{"compound": "interstitial H in amorphous In-Sn-Zn oxide (In:Sn:Zn = 1:1:1)", "system": "mean over sites", "method": "HSE06", "remark": "a learned potential made the glass; not checked against measurements; only 5 of 18 sites gave a value; a larger cell would probably lower r2SCAN's barrier at some sites", "lowest single-hop barrier from metal-bound H to hydroxyl, charge state -1 [eV]": 0.62}